formula; symmetry; method; remark; net moment [μB per atom]
ScRhH3; Cmcm; r2SCAN; -; 0.00
cubic Er3Th; Pm-3m, #221; r2SCAN; "4f moments left out; the magnetic order is undecided"; 0.14
cubic NbNiTl; F-43m, #216; r2SCAN; -; 0.00
tetragonal C22Cd5Ta22; I4/mmm, #139; r2SCAN; -; 0.00
Ni3Zn2Si4; P-3m1; r2SCAN; -; 0.00
TiP-type AsZr; -; r2SCAN; -; 0.00
cubic InReTi2; Fm-3m, #225; r2SCAN; -; 0.00
orthorhombic O5Pb2Sc2; Pbam, #55; r2SCAN; -; 0.00
tetragonal Ca3N4NaPd4; P4/mmm, #123; r2SCAN+rVV10; -; 0.00
cubic NbO3Pb; Pm-3m, #221; r2SCAN; -; 0.00
tetragonal CaRbSb; P4/nmm, #129; r2SCAN+rVV10; -; 0.00
orthorhombic Ga8V3Zr3; Immm, #71; r2SCAN; the magnetic order is undecided; 0.00
hexagonal AlAuSc; P-62m, #189; r2SCAN; -; 0.00
monoclinic BBa2P2; C2/m, #12; r2SCAN; -; 0.00
rhombohedral B2C2Zr3; R-3m, #166; r2SCAN; -; 0.00
tetragonal Ca5InSb2; I4/mcm, #140; r2SCAN+rVV10; -; 0.04
orthorhombic La2O3; Cmc2_1, #36; r2SCAN; -; 0.00
cubic Cl6HfIn2; Fm-3m, #225; r2SCAN+rVV10; -; 0.00
cubic I2O5Sc2Sr3; I2_13, #199; r2SCAN+rVV10; -; 0.00
hexagonal Mo2P3Re; P-62m, #189; r2SCAN; -; 0.00
rhombohedral CsF6V; R-3m, #166; r2SCAN+rVV10; -; 0.00
cubic NOPa; F-43m, #216; r2SCAN; -; 0.00
LiCaPdGe; Pnma; r2SCAN; -; 0.00
orthorhombic BaO5Sn2; Cmmm, #65; HSE06; -; 0.00